Q: What does r2SCAN+D3(BJ)-ATM+SOC give for Sb substituting for Se in NbW3S6Se2 (space group Imm2) (1 in 4) (remark: doubtful: it includes the strain energy of another functional's geometry)?
A: The energy of substitution is 2.21 eV.

Q: What does MACE-MPA-0 (machine-learned potential) give for a Zn-for-Cu substitution in La$_2$Cu$_2$O$_5$ (space group Pbam) (1 of 8 replaced)?
A: The energy of substitution is -1.12 eV.

Q: What does r2SCAN+rVV10 give for Na substituting for Nb in fergusonite LuNbO4 (space group C2/c) (1 in 4)?
A: The energy of substitution is 12.49 eV.

Q: What does r2SCAN+SOC give for a Sb-for-Te substitution in Cu$_2$CdSiS$_2$Te$_2$ (space group Fmm2) (1 of 8 replaced) (remark: doubtful: it includes the strain energy of another functional's geometry)?
A: The energy of substitution is 0.99 eV.

Task: estimate the PET-OMat-S (machine-learned potential) result for Cd substituting for Au in Ni2AuSn4 (space group R-3m) (1 in 4).
Answer: energy of substitution 0.60 eV

Task: estimate the r2SCAN+SOC result for a Hf-for-vanadium substitution (13-fold site) in V$_2$P (divanadium phosphide) (space group Pnma) (1 of 16 replaced) (remark: doubtful: it includes the strain energy of another functional's geometry).
Answer: energy of substitution -0.54 eV

Task: estimate the PBEsol result for a Mg-for-Li substitution in KLiCu$_2$Br$_4$ (space group I222) (1 of 4 replaced).
Answer: energy of substitution 1.93 eV

Task: estimate the r2SCAN result for Rh substituting for Ni (14-fold site) in Ti3Ni4 (space group R-3) (1 in 16).
Answer: energy of substitution -1.03 eV

Q: What does rev-vdW-DF2 give for a Cl-for-S substitution (next to 3 Ti) in TiPtS$_4$ (space group P$\bar{3}$m1) (1 of 16 replaced)?
A: The energy of substitution is -0.59 eV.

Task: estimate the HSE06 result for an Ag-for-Pt substitution in PtPd$_4$InGe (space group P4/mmm) (1 of 4 replaced).
Answer: energy of substitution 0.16 eV

Task: estimate the r2SCAN+rVV10 result for a Zn-for-Mn substitution (next to 6 Al and 6 Mn) in rhombohedral Mn$_5$Al$_8$ (1 of 10 replaced) (remark: doubtful: it includes the strain energy of another functional's geometry).
Answer: energy of substitution 0.45 eV

Task: estimate the PET-OMat-S (machine-learned potential) result for a Pb-for-Ge substitution (next to 3 S and 3 Te) in SnGe$_2$STe$_2$ (space group P3m1) (1 of 8 replaced).
Answer: energy of substitution -0.51 eV